Calculated properties

An In atom (with a share of the trapped electrons; neighbours O at 2.16, 2.20, 2.25 and 2.29 Å; nearest metal Ga at 2.70 Å; 5.56 Å from the defect) at an O vacancy holding one H (charge -1; as H on metal; the missing O was bonded to 2 In, 1 Ga and 1 Zn; nearest metals In at 2.0 Å, In at 2.2 Å, Zn at 2.5 Å, Ga at 3.0 Å and Zn at 3.1 Å) in amorphous InGaZnO_x (In/Ga/Zn molar ratio 2/1/3) was studied in r2SCAN meta-GGA (remark: a learned potential made the glass; metals trap two of the electrons, and in HSE06 such forms are almost never as stable as charge +1), where its s-electron gain inside the atomic sphere vs. the same atom with no defect equals 0.08.
Be on Al's site next to Ge on Al's site in wurtzite AlN in P63mc (in its lowest form at each charge) was studied in DD-r2SCAN (remark: not checked against measurements), where its V_rel (q = 0) equals -4.0 Å^3, its dE_f/dε for biaxial strain in the (001) plane, tension positive, q = 0 equals 89 meV/%, its strain derivative of the defect formation energy for uniaxial stress along [100] (tensile strain positive), charge state 0, minimum over defect orientations equals 30 meV/% and its dE_f/dε for uniaxial stress ∥ [100] (ε > 0 in tension, q = 0, max. over orientations) equals 35 meV/%.
*NH₃ → *NH₂ + *H on N(CH₃)₂*-precovered Mo(321), 3.6 N(CH₃)₂* nm⁻² (1.11 nm² cell) was studied in optB88-vdW//rev-vdW-DF2 (remark: not checked against measurements), where its reaction energy at infinite separation of the adsorbed species equals -1.31 eV.
Within PBEsol + non-self-consistent spin-orbit coupling on rescaled r2SCAN geometries, a free-standing (112) nanofilm (thickness 3.04 nm) of tantalum monophosphide in I4₁md, no. 109 (28 atomic layers, unlike faces with the top one Ta-terminated, 300 K, current along [11-1]) (remark: not checked against measurements; functionals differ widely on its moments) is found to have a ballistic conductance normalised to width of 3.84 G₀/nm, a ballistic conductance per unit cross-sectional area of 0.0983 ×10¹⁵ S/m², a ballistic conductance per unit area relative to bulk of 4.17 and a σ/σ_bulk in the constant relaxation time approximation with τ = τ_bulk of 2.60.
Osmium at an interstitial site (Osᵢ) in titanium disilicide in Cmcm, no. 63 was studied in PBEsol on r2SCAN geometries (remark: not checked against measurements), where its dissolution energy of Os, referenced to bulk Os equals 1.94 eV.
a regular Si-O bond near the interface of orthorhombic HfO2(100) on amorphous SiO2 (0.6 Å into the amorphous SiO2 from interface 1, total charge 0, reaction: among the atoms of Si-O + H2O, a step that breaks Hf-O, Hf-O and O-H and forms Hf-O and O-H) was studied in r2SCAN meta-GGA (remark: one path at one site in one model; not checked against measurements), where its EIS relative to neutral site + H₂O(g) equals -1.08 eV and its FS energy referenced to the separated reactants, neutral site and gas-phase H₂O equals 0.43 eV.
Within r2SCAN meta-GGA, Osᵢ diffusion in vanadium(III) nitride in P6̄m2, no. 187 is found to have a Bader charge of Os in the lowest-energy configuration of 0.65 e, an Os magnetic moment in the lowest-energy configuration of 0 μB, a ground-state relaxation volume of 23.1 Å^3, a nearest osmium-nitrogen separation in the lowest-energy state of 1.96 angstrom and a nearest osmium-vanadium separation in the lowest-energy state of 2.18 angstrom.
atomic F adsorbed on Al/Rh-terminated RhAl(110) precovered with 7.9 C per nm² (1.01 nm² cell) was studied in rev-vdW-DF2 (remark: this method missed its lab check on clean surfaces; the surface itself rearranges; the layer rearranges into a higher form than its reference, and a lower one may exist; an adsorbed state may be short-lived; the layer has a lower arrangement that the search missed; may include a further rebuilding of the surface; the layer is metastable), where its E_ads (negative if bound) equals -6.01 eV and its change in E_ads with respect to the pristine surface (positive = less strongly bound) equals -1.29 eV.
gaseous Ta(OEt)5 (name: pentaethoxotantalum) was studied in G0W0@ωB97X-D3(BJ)//ωB97X-D3(BJ) (remark: not checked against measurements), where its binding energy of occupied level 7, counted from the highest, with levels of like energy grouped equals 13.3 eV, its binding energy of occupied level 8, counted from the highest, with levels of like energy grouped equals 13.6 eV, its binding energy of occupied level 9, counted from the highest, with levels of like energy grouped equals 13.6 eV, its binding energy of occupied level 10, counted from the highest, with levels of like energy grouped equals 14.0 eV, its binding energy of occupied level 11, counted from the highest, with levels of like energy grouped equals 14.3 eV and its binding energy of occupied level 12, counted from the highest, with levels of like energy grouped equals 15.1 eV.
Strontium on the zirconium site paired with carbon on the oxygen site (SrZr–CO) in monoclinic zirconium oxide in P2₁/c, no. 14 (charge -1, spin 1/2, on the O site with 3 Zr at a mean 2.09 Å, about C1 symmetry, nucleus: O with 3 Zr at 2.07 to 2.10 Å, 2.76 Å from the atom with the most spin) was studied in PBEsol on HSE06 geometries (remark: the sign means little, as η is near 1), where its ¹⁷O CQ equals -0.72 MHz.
Within r2SCAN meta-GGA, the Ga PKA in InGaAs₂ (CuAu-ordered zinc blende structure, bonded to 4 As, 144-atom cell at 0 K, kicked along [0.33 -1 -0.5], 25° from pointing at a bonded neighbour, on a line that passes 1.0 Å from the As atom 2.3 Å ahead, one trajectory after a recoil of 11.9 eV) (remark: not checked against measurements) is found to have a trajectory maximum of E_pot − E_pot(perfect crystal) of 9.71 eV.
Within DD-PBE0 on HSE06 geometries, a vacancy on the nitrogen sublattice paired with indium on the gallium site (VN–InGa) in gallium mononitride (charge 0, spin 1/2, about Cs symmetry, nucleus: Ga with 3 N at 1.95 Å, with the most spin) is found to have a ⁶⁹Ga quadrupolar coupling constant CQ of 25.1 MHz and a net spin within the atom's Voronoi cell of 0.235 electrons.